First-principles data

DFT (r2SCAN) gives O$_{5}$RuZn$_{3}$ [Pmn2$_{1}$] a volume of 11.3 A^3/atom.
DFT (r2SCAN) predicts that YZr5O9Se2F [Pmm2] has a computed E$_{g}$^dir of 1.03 eV and a computed electronic band gap E$_{g}$ with SOC included of 0.94 eV.
r2SCAN+U gives Ac$_{4}$Mn$_{3}$NiO$_{12}$ [P4/mnc] a total magnetic moment per atom of 0.65 μB/atom.
DFT (r2SCAN) predicts that Sr2RuIO6 [P-1] has an enthalpy of formation of -1.83 eV/atom.
DFT (r2SCAN) predicts that ordered Mg$_{0.6}$Cd$_{0.4}$O [P2$_{1}$/m] has a volume of 11.2 A^3/atom.
DFT (r2SCAN) predicts that the (110) facet of Co$_{4}$FePbY$_{12}$ [Immm] has a surface formation energy of 1.10 J/m2.
r2SCAN+U predicts that F$_{8}$SbV [P-1] (remark: the magnetic order is undecided) has a maximum on-site magnetic moment of 1.54 μB, a magnetization of 0.16 T and a FM stabilisation energy against the most favourable competing order of 0.0 meV per magnetic atom.
r2SCAN+rVV10 gives AuInMoS$_{4}$ [P2] a ρ$_{calc}$ of 5.38 g/cm^3, an E$_{hull}$ (compound itself excluded from the hull) of 81 meV atom⁻¹ and a cohesive energy of 4.17 eV/atom.
DFT (r2SCAN) gives Hf$_{4}$La$_{3}$N$_{3}$ [P-3] a total magnetic moment per atom of 0.07 μB/atom.
DFT (r2SCAN) predicts that AuBiW$_{5}$ [Pm] has a volume of 18.8 A^3/atom.
r2SCAN+rVV10 gives α-berlinite AlO$_{4}$P a computed band gap E$_{g}$ of 6.53 eV. Experimentally, AlO4P (phase not stated) has an optical gap of 8.1 eV.
r2SCAN+U predicts that Cu$_{3}$O$_{4}$Sr [Cmmm] has a total magnetic moment per atom of 0.00 μB/atom.
r2SCAN linear response predicts that Ca$_{6}$F$_{24}$Pd$_{5}$Rh [P-1] (transition: Néel) has a mean-field T_N from linear-response exchange constants of 383 K, a Weiss temperature from linear-response exchange parameters of -370 K, a magnon bandwidth from linear-response theory of 396 meV and a magnon velocity v$_{m}$ calculated by the linear-response method of 338.0 km s⁻¹.
r2SCAN+rVV10 gives AlInN$_{4}$Sn$_{3}$ [P1] an enthalpy of formation of -0.34 eV/atom.
hybrid DFT (HSE06) gives CNScTi [R3m] a computed band gap E$_{g}$ of 0.00 eV.
DFT (r2SCAN) predicts that Fe$_{2}$GeO$_{5}$ [P2$_{1}$/c] has a total magnetic moment per atom of 0.00 μB/atom.